First-principles data

Ru (0001), bare, reaction MoO2Cl2 → MoO2Cl* + Cl* at a full inhibitor layer of ethanol (bound by EtOH → C2H5O* + ½ H2; 5.7 per nm²), cell footprint 1.57 nm², gas pressure set to 10 Pa / transition-state theory on r2SCAN+rVV10 (remark: not checked against measurements; from a constrained structure, not a true saddle; the adsorbed precursor is ionized, so this holds only at about one per cell; the inhibitors move aside, over an unknown barrier; the top may be a constrained point on the way into the layer; with estimated vibrations) / log10 A (s⁻¹), reaction from the adsorbed state, 400 °C: 12.2 / log k (base 10, k in s⁻¹) for the surface reaction from the adsorbed state at 400 °C: 7.4
otherwise clean GaAs(111)A-2×2, reaction CH3* + H* → CH4(g) (recombinative desorption) at two bonded surface atoms (Ga-CH3 and As-H), surface supercell of 1.66 nm² / RPBE//r2SCAN+rVV10 (remark: r2SCAN+rVV10 missed its lab check on barriers; a higher saddle may lie on the way) / forward reaction barrier, E_a,fwd: 1.44 eV / reverse barrier from the adsorbed products: 2.28 eV
SiO2 on Si0.75Ge0.25(001) strained to Si, Si dangling bond (backed by two Si and one Ge, a centre of the Pb family) near the interface, 0.9 Å into the Si0.75Ge0.25 from interface 1, total charge +1, reaction: Si-H → bare Si + H in a nearby bond / DFT (r2SCAN) (remark: one path at one site in one model; more than one step, with one saddle converged; the products have a lower arrangement; only H's modes are counted; the same calculation in HSE06 missed its lab check) / ZPE correction to E_a,fwd with ordinary hydrogen (protium): -0.072 eV / zero-point energy of the transition state minus that of the reactant state, with deuterium: -0.051 eV / ΔE_ZPE,rev (H): -0.076 eV / zero-point energy correction to the reverse barrier for deuterium: -0.054 eV / ΔE_ZPE (reaction, H): 0.005 eV / zero-point energy contribution to ΔE of reaction, with deuterium: 0.003 eV
isolated neutral Kr–Mo atom pair, lowest state found, impact parameter b = 0, vs. E_cm / scalar-relativistic PBE0 (remark: not checked against measurements) / closest-approach distance at 1 eV: 2.443 Å / closest-approach distance at 3 eV: 2.115 Å / closest-approach distance at 10 eV: 1.759 Å / closest-approach distance at 30 eV: 1.469 Å / closest-approach distance at 100 eV: 1.162 Å / closest-approach distance at 300 eV: 0.900 Å